Simulation summary

α-cristobalite SiO₂(101) with 4.9 Q³ silanols/nm², O atom (in BrHOSb; bonded to H and Sb; accepting an H bond from O, donating an H bond to O) of the adsorbed product of the step O-SbBr2* + H2O → O-SbBr(OH)* + HBr (earlier: SbBr3 binds at O-H and loses Br as HBr), surface coverage 0.61 nm⁻² by PBEsol ΔSCF on r²SCAN+rVV10 geometries (remark: its lab check passed, but had no case like this; the product may have lower forms; less sure, as electrons probably drifted into a level that the hole pulls down) => E_B(O 1s) (adsorbate-free surface E_vac = 0, calibrated to one experimental line) 537.85 eV, O 1s binding energy shift relative to the substrate peak -0.09 eV
hydroxyl-covered α-Al₂O₃(11̄02) bearing 4.1 bridging and 4.1 terminal OH per nm², surface O atom (bonded to H and Al, and to Al of the adsorbate; accepting an H bond from O; level with the adsorbate-free surface's top heavy atom) beside reacted AlMe3 (split into C2H6Al (on Al and O) and CH3 (on Al)), surface coverage 0.82 nm⁻² by PBEsol ΔSCF on r²SCAN+rVV10 geometries (remark: its lab check passed, but had no case like this; other products may be lower) => E_B(O 1s) (adsorbate-free surface E_vac = 0, calibrated to one experimental line) 538.05 eV, O 1s binding energy shift relative to the substrate peak 2.18 eV
fluorinated anatase TiO₂(101) slab with F densities of 5.2 nm⁻² (terminal) and 5.2 nm⁻² (bridging), O atom (bonded to C, and to Ti of the surface) of intact adsorbed HCOOH, surface coverage 0.86 nm⁻² by PBEsol ΔSCF on r²SCAN+rVV10 geometries (remark: its lab check passed, but had no case like this) => E_B(O 1s) (adsorbate-free surface E_vac = 0, calibrated to one experimental line) 539.33 eV, O 1s binding energy shift relative to the substrate peak 2.07 eV
hydroxyl-covered monoclinic HfO₂(1̄11) with OH densities of 2.3 nm⁻² (terminal) and 2.3 nm⁻² (bridging), surface O atom (bonded to Hf, and to W of the adsorbate; accepting an H bond from O; level with the adsorbate-free surface's top heavy atom) beside the adsorbed product of the step O-H* + W(NtBu)2(NMe2)2 → O-W(NtBu)2(NMe2)* + HNMe2, surface coverage 0.76 nm⁻² by HSE06 ΔSCF on r²SCAN+rVV10 geometries (remark: its lab check passed, but had no case like this; the product may have lower forms) => E_B(O 1s) (adsorbate-free surface E_vac = 0, calibrated to one experimental line) 535.32 eV, O 1s binding energy shift relative to the substrate peak 0.13 eV
clean monoclinic ZrO₂(1̄11) slab, surface O atom (bonded to 2 Zr, and to Ge of the adsorbate; 0.1 Å above the adsorbate-free surface's top heavy atom) beside reacted GeCl4 (split into Cl3Ge (on O and Zr) and Cl (on Zr)), surface coverage 0.75 nm⁻² by PBEsol ΔSCF on r²SCAN+rVV10 geometries (remark: its lab check passed, but had no case like this; other products may be lower) => E_B(O 1s) (adsorbate-free surface E_vac = 0, calibrated to one experimental line) 536.59 eV, O 1s binding energy shift relative to the substrate peak 1.25 eV
(0001)-oriented wurtzite-phase ZnO, surface-hydroxylated to 5.6 bridging OH groups/nm², surface O atom (bonded to H and 2 Zn; 0.3 Å above the adsorbate-free surface's top heavy atom) beside intact adsorbed PH3, surface coverage 0.92 nm⁻² by HSE06 ΔSCF on r²SCAN+rVV10 geometries (remark: its lab check passed, but had no case like this; the slab has an unscreened polarization field; the slab's own field lowers the top's lines by roughly 0.2 eV against the substrate's; a bond of the surface opens) => E_B(O 1s) (adsorbate-free surface E_vac = 0, calibrated to one experimental line) 534.43 eV, O 1s binding energy shift relative to the substrate peak 1.32 eV
bare Si0.5Ge0.5(100), with buckled dimers (p(2×2)), O atom (bonded to C) of intact adsorbed CO, coverage 0.82 per nm² by r²SCAN ΔSCF on r²SCAN+rVV10 geometries (remark: one random arrangement of the alloy; less sure, as electrons probably drifted into a level that the hole pulls down) => E_B(O 1s) (adsorbate-free surface E_vac = 0, calibrated to one experimental line) 538.28 eV